Computed values

AlCd2AgS4 (I-42m, no. 121)
functional: GW (G0W0 from HSE06)
calculated bandgap energy: 2.9 eV